Calculated properties

a-SiO2 (4.1 F/nm²), etch step (*O)2SiF2 + CF2(g) → (*O)SiF2-CF2-*O (CF2 inserting into the Si-O back bond; once the site has reacted with 1 HF), at a site with one Si that starts bonded to F at 1.56, F at 1.57, O at 1.60 and O at 1.60 Å, whose 1.60 Å bond breaks, 1.45 nm² cell | r2SCAN+rVV10 (remark: one patch of a glass that a learned potential made; one site of one small amorphous model; the surface is metastable, as it has a lower form; charges from the smooth valence density) | net Bader charge on the atoms originating from the gas at the transition state -0.14 e | net charge of the gas-derived atoms from Bader analysis of the adsorbed product state -0.11 e
hydroxylated ZrO2(-111) (monoclinic) bearing 2.3 terminal OH/nm², 2.3 bridging OH/nm² and 2.3 H2O/nm², etch step HCl(g) → Cl (on 1 Zr) + H (on 1 O) (HCl splitting its H-Cl bond, starting over Zr and O), 1.33 nm² cell | r2SCAN+rVV10 (remark: charges from the smooth valence density) | net charge of the gas-derived atoms from Bader analysis of the adsorbed product state -0.06 e
clean (11-20) surface of AlN, reaction Ga(C2H5)3(g) → Ga(C2H5)2* + C2H5* (dissociative adsorption; Ga(C2H5)2 goes to the N atom and C2H5 to the Al atom) at two bonded surface atoms (bare Al and bare N), 1.07 nm² cell | r2SCAN+rVV10 (remark: charges from the smooth valence density) | net Bader charge on the gas-derived atoms at the transition state -0.28 e | adsorbed-product Bader charge summed over the atoms from the gas -0.30 e
β-Si3N4(0001) with a mixed termination of 6.0 NH and 6.0 F per nm², etch step (*N)2SiF2 + HCl(g) → (*N)SiClF2 + *NH (HCl breaking the Si-N back bond; once the site has reacted with 1 HF; the site also has a dative bond to *NH2), 1.50 nm² cell | r2SCAN+rVV10 (remark: other bonds change too; charges from the smooth valence density) | net charge of the gas-derived atoms from Bader analysis of the adsorbed product state -0.28 e
otherwise H-terminated 4H-SiC(11-20), reaction GeH4(g) → GeH3* + H* (dissociative adsorption; GeH3 goes to the C atom and H to the Si atom) at two bonded surface atoms (bare Si and bare C), 1.07 nm² cell | r2SCAN+rVV10 (remark: charges from the smooth valence density) | net Bader charge on the gas-derived atoms at the transition state -0.09 e | adsorbed-product Bader charge summed over the atoms from the gas -0.30 e
GaN(10-10), with one F on each top Ga and one H on each top N, etch step *GaF + HF(g) → *GaF-F + H (on 1 N) (HF splitting its H-F bond), 0.99 nm² cell | r2SCAN+rVV10 (remark: charges from the smooth valence density) | net charge of the gas-derived atoms from Bader analysis of the adsorbed product state -0.33 e
bare GaAs(110) slab, etch step *GaBr + HBr(g) → *GaBr-Br + H (on 1 As), where Br is shared with Ga (HBr splitting its H-Br bond; once the site has reacted with 1 HBr), 1.35 nm² cell | r2SCAN+rVV10 (remark: the molecule first splits at other atoms; the saddle covers only a later part of the step; charges from the smooth valence density) | net Bader charge on the atoms originating from the gas at the transition state -0.77 e